First-principles data

formula & symmetry & case & method & remark & result & measured \\
\hline
SnGeO4 & I-4m2, tetragonal & - & rSCAN & - & calculated minimum direct band gap 2.617 eV & - \\
ZnV2O6 (zinc metavanadate) & C2, monoclinic & - & PBEsol & doubtful: a label or description may not fit the structure that was computed & lattice constant a 9.893 angstrom; unit-cell edge length b 3.606 angstrom; c lattice constant 6.735 angstrom; density 3.654 g/cm3; conventional-cell β 95.35 ° & - \\
Ba2PdCu & R3m, rhombohedral & - & PBEsol & without LO-TO splitting & highest Γ-point phonon frequency 170 cm^-1 & - \\
Ba2Al7Ge & P-4m2, tetragonal & - & r²SCAN+SOC & - & ΔH_f -0.3 eV per atom & - \\
TaPt8 & I4/mmm & +0.8% uniaxial strain along [100] & PET-OMat-S (machine-learned potential) & - & atomic volume 16 Å3/atom & - \\
Ga4B2N4AsP & Cm, monoclinic & - & r2SCAN & - & ΔH_f -0.4 eV per atom & - \\
CmPd2 & Fd-3m, cubic & - & r2SCAN & not the ground state & stiffness matrix element C44 56.40 GPa; highest spin moment of any atom 6.924 μ_B; Hill-averaged Poisson ratio 0.352; polycrystalline P-wave velocity 3.706 km/s; transverse wave speed c_T in a polycrystalline solid 1.770 km/s; Θ_D (elastic) 221.9 K & - \\
Sr2TlTaO6 & Fm-3m, cubic & - & HSE06 & - & calculated energy band gap 4.5 eV & - \\
Ti3W3Ge2Si & P-62m, hexagonal & - & r2SCAN & - & atomic volume 15 Å3/atom & - \\
Cs2Ac2Se3S & Pm, monoclinic & - & PBEsol & doubtful & CBM effective mass 0.52 m₀ & - \\
BaMg2As2O8 & R-3, rhombohedral & - & r2SCAN & - & ΔH_f -2.4 eV per atom & - \\
Nb2AlC & R-3m & +3% biaxial strain in the (0001) plane & r2SCAN & - & lattice constant a 3.209 angstrom; c lattice constant 20.66 angstrom; density 6.078 g/cm3; mean nearest-neighbour distance 2.379 angstrom; d_min(Nb–first shell) 2.198 angstrom; distance from niobium to the furthest atom in its first coordination sphere 2.198 angstrom & unstrained Nb2AlC (P63/mmc): density = 6.34 g/cm³ (polycrystal) \\
YSi2TaO8 & I-4, tetragonal & - & HSE06+BSE & - & binding energy of the first direct exciton 0.913 eV; lowest bright exciton energy 4.194 eV; RI at 589 nm (incl. excitons) 2.147 & - \\
W2MoSi6 & Fmmm, orthorhombic & - & r²SCAN+SOC & - & ΔH_f -0.3 eV per atom & - \\
GaBNAs & P-6m2, hexagonal & at 0.5 GPa & PBE0 & - & calculated energy band gap 1.1 eV & - \\
Hg3ZnSTe3 & Amm2, orthorhombic & - & PBEsol & - & ΔH_f -0.2 eV per atom & - \\
CaCd2Ag2 & I4/mmm & - & HSE06 & - & calculated energy band gap 0.0 eV & - \\
NbCoGa2 & P4/mmm, tetragonal & - & HSE06 & - & atomic volume 14 Å3/atom & - \\
YNbO4 (yttrium niobate) & P2/c, monoclinic & - & HSE06 & - & lowest zone-center optical phonon frequency (negative if imaginary) 137.2 cm^-1 & - \\
TaRuN2 & Pmma, orthorhombic & - & PBEsol & - & incompressibility 345 GPa & - \\
Sr2Nb2O7 (strontium pyroniobate) & C2/m, monoclinic & - & PBEsol & - & Θ_D (elastic) 309.8 K & - \\
Mg3ZnSTe3 & R3m, rhombohedral & - & r²SCAN+D4 & - & CBM effective mass 0.19 m₀ & - \\
HfNi3Zn4 & I4/mmm, tetragonal & on the lattice of HfTi3Zn4 & r2SCAN & - & lowest zone-center optical phonon frequency (negative if imaginary) -40.53 cm^-1 & - \\
In2Ge2ScGaS6 & C2 & - & r2SCAN & - & CBM effective mass 0.55 m₀ & - \\
HfTi4VN6 & P4/mmm, tetragonal & - & r²SCAN+SOC & - & D(E) averaged from about 0.4 eV below to about 0.4 eV above E_F 0.506 states/eV per atom & - \\
α-magnesium sesquicarbide & - & -3.6% biaxial strain in the (001) plane & vdW-DF & - & strain-induced change in total energy 21.06 meV per atom; average in-plane stress (tensile positive) -6.903 GPa & - \\
InAlP2 & C2/m, monoclinic & - & LDA & - & calculated energy band gap 0.0 eV & Al0.5In0.5P (alloy, F-43m): smallest direct gap = 2.61 eV (film, 6e+17 carriers per cm³, p-type cladding layer in laser structure, photoreflectance) \\
Y3InN & Pm-3m, cubic & +0.75% biaxial strain in the (001) plane & r2SCAN & - & calculated energy band gap 0.0 eV & - \\
HfS (hafnium monosulfide) & P6_3mc, hexagonal & - & r2SCAN & - & ΔH_f -1.2 eV per atom & - \\
Ca4AsP11 & P1 & +2% biaxial strain in the (100) plane, other dimensions held & r2SCAN & - & mean nearest-neighbour distance 2.389 angstrom; d_min(Ca–first shell) 2.908 angstrom; distance from calcium to the furthest atom in its first coordination sphere 4.067 angstrom & - \\
perovskite lanthanum lutetium oxide & - & -1% biaxial strain in the (001) plane & PBEsol & - & calculated energy band gap 4.0 eV & unstrained LaLuO3 (perovskite, Pnma): optical gap = 5.6 eV \\
RuRhAu2 & I-4m2, tetragonal & - & HSE06 & - & atomic volume 15 Å3/atom & - \\